Calculations on monoclinic (P21/c) HfO2 with C on 1.56% of the anion sites and compensating vacancies on 1.56% of the O sites (stress-free, Hf32CO62 cell) with r²SCAN+rVV10 (remark: not checked against measurements) yield a mean optical permittivity of 4.68.
With ωB97M-V//ωB97X-D3(BJ), we obtain for the gas-phase ligand exchange Co(CH2CHCH2)(CO)3 + TiCl4 → CoCl(CO)3 + Ti(CH2CHCH2)Cl3 (remark: not checked against measurements) a transition-state enthalpy at 298 K (relative to the separated reactants, singlet path, step 2 of 2) of 72.4 kJ/mol.
Calculations on a stack of two MoSSe monolayers with opposing dipoles (Se-Mo-S/S-Mo-Se) in the AbA BcB arrangement (4 GPa pressure applied perpendicular to the layers, first letter is the lowest site, anion sites in capitals) with LDA (remark: not checked against measurements) yield a theoretical band gap of 0.45 eV.
Calculations on a C atom (in a molecule with no bond to the surface; bonded to H, C and N; one of 2 alike) of intact adsorbed 1,3-dimethylimidazol-2-ylidene on Si(100)-(2×1) slab with one OH at the same end of every dimer in a row and one H at the opposite end (adsorbed at a surface density of 0.85 × 10¹⁴ per cm²) with PBEsol ΔSCF on r²SCAN+rVV10 geometries (remark: the surface is metastable, as it has a lower form; at best metastable, as a reacted form is lower) yield a core-level C 1s binding energy (from the vacuum level of the adsorbate-free surface, calibrated to one measured line) of 291.27 eV.
With rev-vdW-DF2 on r²SCAN+rVV10 geometries, we obtain for the reaction La-O + NH3 → La-NH2 + H-O of one molecule with one La-O bond in amorphous La2O3 network (one scissile bond of 2.55 Å picked for a low-energy TS, attacked La centre bearing 6 O, departing O bearing 4 La at 89°, 94° and 122° to the scissile bond) (remark: the same calculation in r2SCAN+rVV10 missed its lab check on reaction energies; a learned potential made the glass; other bonds change too; the search is unsure in glasses with a metal; the attacked bond doesn't fully break) a reaction energy (from the free gas and the empty glass, negative if favourable) of -0.14 eV.
With PBEsol on r²SCAN geometries, we obtain for the point defect Y_Hf in HfC in Fm-3m (element-rich limits at μi = μi(pure element) or where a vacancy formation energy reaches zero, other compounds neglected) (remark: not checked against measurements) a solution energy (Hf-rich, Y from bulk Y) of 1.34 eV and a solution energy (C-rich, Y from bulk Y) of 0.13 eV.
Calculations on a Ge dangling bond (backed by two O and one Ge) with added NH2 near the interface of GeO2 on Ge(001) (model 2) (a-GeO2 side of interface 1, d = 1.2 Å) with r2SCAN (remark: one site in one model; the site was built around H, so may be tight; a lower structure may be missing; its depth differs with its charge; not checked against measurements) yield a passivation reaction energy (negative if exothermic) exchanging atoms with N2 molecules and H2 molecules (Fermi level at mid-gap of Ge) of -1.94 eV and a passivation reaction energy (negative if exothermic) from NH3, releasing 1/2 H2 (Fermi level at mid-gap of Ge) of -0.95 eV.
With r²SCAN molecular dynamics, we obtain for the recoil ejection of GeBr from the surface of initially bare Ge(100), with buckled dimers (p(2×2)), then modified (added HBr: 0.8 per nm²) (kick along the outward normal to the group GeBr as a whole, which has 3 Ge-Ge bonds to the surface and whose Ge lies 2.23 Å below the highest atom, 1.28 nm² cell at 0 K, one trajectory after a recoil of 7.327 eV) a rise of the GeBr (at 181.19 fs) of 3.51 Å, a rise of the GeBr (at 225.19 fs) of 4.00 Å and a rise of the GeBr (at 275.79 fs) of 4.51 Å.